Simulation summary

| crystal | symmetry | functional | mean Ti Bader volume [Å^3] | mean Nb Bader volume [Å^3] | mean Ge Bader volume [Å^3] | mean Si Bader volume [Å^3] |
|---|---|---|---|---|---|---|
| Nb₃Ti₃Ge₂Si | No. 189 | r2SCAN | 10.8 | 17.3 | 20.7 | 20.4 |